compound, space group, theory, remark, magnetization M [μB/atom]
rubidium iridium germanide RbIrGe, Cmcm, DFT-r2SCAN, -, 0.00
Ca₃CN₂S₂, P6₃/mmc, DFT-r2SCAN, -, 0.00
ScCI, C2/m, r2SCAN+rVV10, -, 0.00
MgSb₂Se₄, Fd3̄m, r2SCAN+rVV10, -, 0.00
rubidium bismuth rhodium oxide RbBiRh₂O₆, R3̄, DFT-r2SCAN, -, 0.00
intermetallic Pd₂In₃, P3̄m1, DFT-r2SCAN, -, 0.00
wurtzite SiC, -, r2SCAN+rVV10, -, 0.00
intermetallic NiBe₃, Pm3̄m, DFT-PBE, -, 0.00
Be₄B₆O₁₂Te, I4̄3m, DFT-r2SCAN, -, 0.00
lithium calcium oxide Li₂Ca₂O₃, Immm, DFT-r2SCAN, -, 0.00
BaLa4Cu5O13, P4/m, DFT-r2SCAN, -, 0.00
actinium rhodium boride AcRh₂B₂, Fddd, DFT-r2SCAN, -, 0.00
ScSiBr, P3̄m1, r2SCAN+rVV10, -, 0.00
Nb₆Mg₃O₉F₂, P3̄m1, DFT-r2SCAN, -, 0.00
intermetallic Mg₃Hf₃Pd₂, P4/mmm, DFT-PBEsol, -, 0.00
Nd₂TeS₂, P3̄m1, r2SCAN+rVV10, 4f moments left out, 0.00